- Pt2B (Pnnm): PET-OMat-S (machine-learned potential) bulk modulus K 226 GPa
- PdNiGa (P4/nmm): DFT (PBEsol) bulk modulus K 177 GPa
- HgAlSI (P3m1): rVV10 bulk modulus K 24 GPa
- MgGeN₂ (R3̄m): PET-OMat-S+D3(BJ) (machine-learned potential) bulk modulus K 180 GPa